Computed values

Q: What does r2SCAN+rVV10 give for ZrTiS6 [Pm]?
A: The heat of formation is -1.28 eV/atom.

Q: What does r2SCAN+U give for manganese niobate [P4_2/mnm]?
A: The heat of formation is -2.82 eV/atom.

Q: What does PBE give for K2Pb2O3 [I2_13]?
A: The heat of formation is -1.25 eV/atom.

Task: estimate the r2SCAN+U result for Sr3CrO5 [Pmmm].
Answer: heat of formation -2.84 eV/atom

Q: What does r2SCAN+rVV10 give for SnBiAsTe [R-3m]?
A: The heat of formation is -0.13 eV/atom.

Task: estimate the PBE result for ScHfAu [F-43m].
Answer: heat of formation -0.17 eV/atom

Task: estimate the r²SCAN result for KMn2FeS4 [P2/c].
Answer: heat of formation -1.02 eV/atom

Q: What does r²SCAN give for dimolybdenum carbide [Pbcn]?
A: The heat of formation is -0.13 eV/atom.
Measurements on it find a formation enthalpy of -52.3 kJ/mol (orthorhombic, 298 K).

Q: What does r²SCAN give for Tl2ZnSe4 [I-4]?
A: The heat of formation is -0.42 eV/atom.

Task: estimate the r2SCAN+rVV10 result for RbGaRh2Se6 [C2/m].
Answer: heat of formation -0.60 eV/atom

Task: estimate the r2SCAN+U result for Li2MnCrO4 [C2/c].
Answer: heat of formation -2.28 eV/atom

Task: estimate the r2SCAN+U result for Na2NiTiO4 [Pmma].
Answer: heat of formation -2.29 eV/atom

Q: What does r2SCAN+U give for CrGeO4 [I4_1/a]?
A: The heat of formation is -1.97 eV/atom.

Task: estimate the PBE result for CsBiS2 [R-3m].
Answer: heat of formation -0.78 eV/atom

Task: estimate the r2SCAN+U result for Fe3VO6 [Pna21].
Answer: heat of formation -1.87 eV/atom

Q: What does r2SCAN+rVV10 give for C3H7O3Br [P1]?
A: The heat of formation is -0.40 eV/atom.

Task: estimate the HSEsol result for SrMgSiS4 [I-4].
Answer: heat of formation -1.48 eV/atom

Q: What does PBE give for Ag2BiO4 [I4_1/a]?
A: The heat of formation is -0.48 eV/atom.

Task: estimate the r²SCAN result for Hf6Ir8Be8Si7 [Fm-3m].
Answer: heat of formation -0.82 eV/atom

Q: What does optB86b-vdW give for BaPbBiSb [Pmmm]?
A: The heat of formation is -0.51 eV/atom.

Task: estimate the HSE06 result for beryllium silicon nitride [Cm].
Answer: heat of formation -1.27 eV/atom

Task: estimate the r²SCAN result for MgNiGe [F-43m].
Answer: heat of formation -0.22 eV/atom

Task: estimate the r2SCAN+rVV10 result for Li6NBr3 [Fm-3m].
Answer: heat of formation -1.18 eV/atom

Q: What does r²SCAN give for Na2Au [P6_3/mcm] (spin polarisation off)?
A: The heat of formation is -0.20 eV/atom.

Task: estimate the r2SCAN+rVV10 result for CaB2O4 [Pbcn] (no spin).
Answer: heat of formation -2.95 eV/atom
In experiments on CaB2O4 (Pbcn), the formation enthalpy is -2077 kJ/mol (298 K).

Task: estimate the r²SCAN result for NaV2O5 [C2/m].
Answer: heat of formation -2.53 eV/atom

Task: estimate the r²SCAN result for CaHfS2 [P63/mmc].
Answer: heat of formation -1.85 eV/atom

Task: estimate the PBE result for antimony(III) phosphate [P2_1/m].
Answer: heat of formation -1.86 eV/atom

Q: What does r²SCAN give for LaRhZn2 [Pnma]?
A: The heat of formation is -0.63 eV/atom.

Task: estimate the r2SCAN+rVV10 result for testibiopalladite (PdSbTe).
Answer: heat of formation -0.38 eV/atom

Q: What does r2SCAN+rVV10 give for LaSbTe [P4/nmm]?
A: The heat of formation is -1.49 eV/atom.

Task: estimate the r²SCAN result for PtIn [P63/mmc].
Answer: heat of formation -0.63 eV/atom